Simulation summary

Rb2SnF6 (space group P-3m1) | r2SCAN0 | formation energy: -3.05 eV/atom